First-principles data

Q: What does r²SCAN+rVV10 give for tetragonal Al2SbSe4 (#126)?
A: The electron effective mass in the ab plane is 1.2 m_e and the c-axis electron effective mass is 2.9 m_e.

Task: estimate the r²SCAN result for monoclinic PdNaF4 (#14).
Answer: electron effective mass at 2° from the c axis 1.3 m_e, effective electron mass in the b direction 2.0 m_e and conduction-band effective mass 2° off the bc-plane normal 11 m_e

Q: What does r²SCAN give for tetragonal Co5Ta4As5 (#82)?
A: The electron effective mass in the ab plane is 1.8 m_e and the c-axis electron effective mass is 1.5 m_e.

Task: estimate the r²SCAN+rVV10 result for monoclinic NpTl2Li2Se4 (#12).
Answer: effective electron mass in the b direction 3.8 m_e and electron effective mass along a direction 6° from [100] 9.6 m_e

Q: What does r²SCAN give for Ga5P3Te2S (Pmm2)?
A: The effective electron mass in the b direction is 0.16 m_e, the c-axis electron effective mass is 0.22 m_e and the electron effective mass along the a axis is 0.32 m_e.

Q: What does r²SCAN give for monoclinic Be2ZnNa2O4 (#12)?
A: The electron effective mass at 12° from [10−1] is 0.40 m_e, the effective electron mass in the b direction is 0.44 m_e and the electron effective mass at 29° from [101] is 0.50 m_e.

Task: estimate the r²SCAN+rVV10 result for NaAgRe2O8 (C2/m).
Answer: effective electron mass in the b direction 3.8 m_e, electron effective mass along a direction 20° from [100] 3.8 m_e and me* (20° from c*) 5.4 m_e

Task: estimate the r²SCAN+rVV10 result for monoclinic AgY2LiTe4 (#10).
Answer: electron effective mass along a direction 18° from [100] 0.48 m_e, effective electron mass in the b direction 0.55 m_e and me* (18° from c*) 0.62 m_e

Task: estimate the r²SCAN+rVV10 result for trigonal Bi2Na2RbFr3 (#156).
Answer: electron effective mass in the ab plane 0.091 m_e and c-axis electron effective mass 0.13 m_e

Q: What does r²SCAN+rVV10 give for Na8Sb2Po (Immm)?
A: The effective electron mass in the b direction is 0.11 m_e, the c-axis electron effective mass is 0.13 m_e and the electron effective mass along the a axis is 0.13 m_e.

Task: estimate the r²SCAN result for orthorhombic MgY2S4 (#62).
Answer: effective electron mass in the b direction 0.34 m_e, electron effective mass along the a axis 1.3 m_e and c-axis electron effective mass 2.0 m_e

Task: estimate the r²SCAN result for monoclinic ZnHg2PbF8 (#10).
Answer: electron effective mass along a direction 5° from [100] 0.98 m_e, effective electron mass in the b direction 2.0 m_e and me* (5° from c*) 2.7 m_e

Task: estimate the r²SCAN result for BaIr4S8 (C2/m).
Answer: effective electron mass in the b direction 1.6 m_e, electron effective mass at 15° from the c axis 2.0 m_e and conduction-band effective mass 15° off the bc-plane normal 3.0 m_e

Task: estimate the r²SCAN result for orthorhombic Mo2DyKO8 (#60).
Answer: c-axis electron effective mass 2.5 m_e, electron effective mass along the a axis 3.2 m_e and effective electron mass in the b direction 16 m_e

Q: What does r²SCAN give for orthorhombic AgB3O5 (#33)?
A: The effective electron mass in the b direction is 0.61 m_e, the electron effective mass along the a axis is 0.71 m_e and the c-axis electron effective mass is 0.89 m_e.

Q: What does r²SCAN+U+rVV10 give for TlTiSn2Cl8 (P-1)?
A: The me* (12° from c*) is 8.5 m_e, the electron effective mass at 13° from [1−10] is 10 m_e and the electron effective mass at 13° from [110] is 12 m_e.

Task: estimate the r²SCAN+rVV10 result for orthorhombic CsP5 (#26).
Answer: c-axis electron effective mass 0.55 m_e, electron effective mass along the a axis 1.8 m_e and effective electron mass in the b direction 2.5 m_e

Task: estimate the r²SCAN result for Ag2CdSiSe2S2 (C2).
Answer: effective electron mass in the b direction 0.17 m_e, electron effective mass at 10° from the c axis 0.18 m_e and conduction-band effective mass 10° off the bc-plane normal 0.21 m_e

Task: estimate the r²SCAN result for triclinic CuSrF6 (#2).
Answer: electron effective mass at 2° from [1−10] 2.0 m_e and electron effective mass at 20° from the c axis 12 m_e

Q: What does r²SCAN give for monoclinic Mo2YSbO9 (#15)?
A: The electron effective mass at 11° from [10−1] is 1.9 m_e, the effective electron mass in the b direction is 3.4 m_e and the electron effective mass at 2° from [101] is 3.4 m_e.

Q: What does r²SCAN+rVV10 give for monoclinic TcRb2Br4F2 (#12)?
A: The effective electron mass in the b direction is 13 m_e and the electron effective mass at 4° from the c axis is 18 m_e.

Q: What does r²SCAN+rVV10 give for PaZrI4 (Cm)?
A: The effective electron mass in the b direction is 3.3 m_e and the c-axis electron effective mass is 22 m_e.

Q: What does r²SCAN+rVV10 give for monoclinic PaAgRbTe3 (#11)?
A: The effective electron mass in the b direction is 13 m_e and the electron effective mass along a direction 4° from [100] is 21 m_e.

Q: What does r²SCAN+rVV10 give for triclinic C19H15N3O (#2)?
A: The electron effective mass along a direction 16° from [100] is 1.9 m_e, the electron effective mass at 16° from the normal to the ac plane is 3.1 m_e and the electron effective mass at 3° from the c axis is 18 m_e.